Q: What does mBEEF give for hexagonal V4N2AsSb in No. 187?
A: The formation energy is -0.67 eV per atom.

Q: What does r²SCAN give for Sr2CuInO3Se in P4/nmm?
A: The formation energy is -2.04 eV per atom.

Q: What does SCAN+rVV10 give for RbLi2PBr6 in R-3?
A: The formation energy is -1.35 eV per atom.

Q: What does r2SCAN+SOC give for tetragonal Rh2MgIn in No. 123?
A: The formation energy is -0.56 eV per atom.

Q: What does PBEsol give for monoclinic Ba2Ag2O3 in No. 12?
A: The formation energy is -1.54 eV per atom.

Task: estimate the PET-OMat-S (machine-learned potential) result for HgIn2PbBr4 in C2/m.
Answer: formation energy -0.81 eV per atom

Task: estimate the rMS-RPBEl result for tetragonal La2IrAg in No. 123.
Answer: formation energy -0.39 eV per atom

Task: estimate the vdW-DF3-opt2 result for orthorhombic lanthanum(III) iodide (LaI3) in No. 63.
Answer: formation energy -1.92 eV per atom
Measurements on LaI3 (Cmcm) find a formation enthalpy of -700.9 kJ/mol (PuBr3 type).